DFT results

## LaCuAu (space group P-6m2), 197Au Mössbauer spectrum
r2SCAN meta-GGA results
quadrupole splitting (Au): 3.38 mm/s
field gradient Vzz (Au): 31.8 ×10²¹ V/m²
field gradient's asymmetry (Au): 0.00

## La8Ni2C (space group C2/m)
r2SCAN meta-GGA results
field gradient Vzz (Ni): 5.48 ×10²¹ V/m²
field gradient's asymmetry (Ni): 0.93
quadrupole coupling size (Ni): 21.5 MHz
highest NQR line (Ni): 12.2 MHz
field gradient Vzz (C): 0.17 ×10²¹ V/m²
field gradient's asymmetry (C): 0.54

## vertical BiI3/PbI2 heterostructure of monolayers
r²SCAN+rVV10 results
interface dipole: 0.012 eV

## Mg2AsN3 (space group Cmc21), V on Mg's site
r²SCAN with HSE06 band edges results
transition level above valence band (+3/+2): 0.38 eV